| crystal | space group | system | theory | remark | theoretical energy band gap [eV] | experimental value |
|---|---|---|---|---|---|---|
| Tl2AlIr3Mn3Ta3 | Imm2 | - | DFT-HSE06 | - | 1.0 | - |
| InAlSb2 | P3m1 | - | BLYP | - | 0.0 | - |
| ZnAu2Pd | I-4m2 | - | DFT-HSE06 | - | 0.0 | - |
| Ti2Mg2SrO7 | Imm2 | at 8 GPa | DFT-HSE06 | - | 3.7 | - |
| AlGaPAs | R3m | - | SCAN0 | - | 2.9 | - |
| AuTlBr4 | C2/m | -2.25% biaxial strain in the (010) plane | DFT-HSE06 | - | 1.3 | - |
| AlB5Sb5As | Pm | - | DFT-PBEsol | - | 0.5 | - |
| AlGaB2P4 | Pm | -1.6% biaxial strain in the (100) plane | DFT (LDA) | doubtful: the gap is so narrow that the bands may be crossed or inverted | 0.1 | - |
| CdMgGe2P3As | P1 | - | DFT-r2SCAN | - | 1.5 | - |
| La3Sb2Se | P-3m1 | - | DFT-HSE06 | - | 0.0 | - |
| Os3As2 | P-3m1 | +3% shear strain between [0001] and [11-20] | HISS | - | 0.0 | - |
| RhTiAs | F-43m | -1% uniaxial strain along [111] | GW (G0W0@HSE06) | - | 1.4 | - |
| Y2H2SeS3 | Pm | +1.5% uniaxial strain along [010] | DFT (LDA) | - | 1.8 | - |
| Sn3SeS5 | R3 | -2.25% uniaxial strain along [11-20] | QSGW | - | 2.4 | - |
| InGa3P2As2 | R3m | +3.38% shear strain between [0001] and [1-100] | DD-r2SCANH | - | 1.0 | - |
| Al3AsSb2 | P3m1 | at 2 GPa | WC | - | 0.5 | - |
| ZnCu2Mn2Hf | Imm2 | - | DFT-r2SCAN | - | 0.0 | - |
| SiSn | Fmmm | -0.8% biaxial strain in the (010) plane | TM | - | 0.0 | - |
| LaAuO2 | R-3m | +1.5% biaxial strain in the (0001) plane, other dimensions held | DFT-HSE06 | - | 3.7 | - |
| TaRuNiCu | Pmmm | -2.4% biaxial strain in the (001) plane, other dimensions held | LAK | - | 0.0 | - |
| ZnMgO2 | P4/mmm | at 5 GPa | LMBJ | - | 3.9 | Mg0.5Zn0.5O (alloy): band gap = 4.5 eV (film) |
| W2InScO8 | P-3m1 | - | r2SCAN+rVV10 | - | 4.0 | - |
| anatase-type zirconium oxide | - | - | CAM-B3LYP | - | 8.8 | ZrO2 (phase not stated): band gap = 5.8 eV |
| Al5P2As3 | I-4m2 | at 1.5 GPa | MVS | - | 2.0 | - |